LAK on r2SCAN geometries predicts that an In atom (bonded to 6 O; 4.00 Å from the defect) at an O vacancy (charge +2; the missing O was bonded to 2 In and 1 Ga; nearest metals In at 2.5 Å, In at 2.6 Å, Ga at 2.6 Å, Ga at 3.2 Å and Zn at 3.2 Å) in amorphous InGaZnO4 quenched at 3 K/ps (remark: such values missed their lab check, which had only other elements; a learned potential made the glass) has a quadrupole coupling C_Q of ¹¹⁵In of 249 MHz.